Task: estimate the r2SCAN+rVV10 result for the reaction [C2H3O2]* + Hf(NMe2)4 → NMe2* + [C2H3O2]Hf(NMe2)3* (Hf(NMe2)4 = tetrakis(dimethylamido)hafnium) at a full inhibitor layer of acetic acid (bound by AcOH + OH* → C2H3O2* + H2O; 5.4 per nm²), less one molecule per cell, on amorphous Al2O3 film surface with an areal OH density of 7.2/nm² (simulation cell cross-section 1.11 nm²) (remark: not checked against measurements; one patch of a glass that a learned potential made; the reference layer relaxed to a lower form; the slab has a lower form).
Answer: transition-state energy referenced to the reactants at infinite separation 0.68 eV and ETS − EIS, with the adsorbed state as initial state (IS) 1.74 eV

Q: What does r2SCAN+rVV10 give for a gain peak (mostly the N-C stretch of CH2 bonded to C and N) in the infrared difference spectrum (after less before, reacting groups only, field normal to the surface, 20 cm-1 line width) of the step Hf(NEtMe)4 → Hf(NEtMe)3* + NEtMe* on bare α-quartz SiO2(0001), closed by siloxane bridges (supercell cross-section 1.4 nm²) (remark: such values missed their lab check in r2SCAN+rVV10; the product may have lower forms)?
A: The vibrational frequency in the harmonic approximation is 1185 cm⁻¹.